Q: What does r2SCAN meta-GGA give for the S_As-Be_Ga associate in CuAu-I ordered InGaAs2 (P-4m2) (In and Ga in alternate (001) planes (the real alloy is mostly random), charge 0, atom: In with 3 As at 2.61 to 2.63 Å and 1 S at 2.64 Å, 2.6 Å from the defect)?
A: The In Bader charge q (ground state) is 0.79 e and the shift in the QTAIM atomic charge of In from its value in the defect-free crystal is 0.08 e.

Q: What does r²SCAN on r²SCAN+rVV10 geometries give for a surface In atom (bonded to 3 P, and to N of the adsorbate; 0.4 Å below the adsorbate-free surface's top heavy atom; one of 2 alike) beside intact adsorbed Hf(NMe2)4 on bare InP (110) substrate (coverage = 0.68/nm2)?
A: The ground-state q_Bader(In) is 0.99 e, the Q_Bader of In (final state, incl. core-hole charge) is 1.15 e and the range (max − min) of In 3d5/2 shifts over like atoms in the initial-state approximation is 0.06 eV.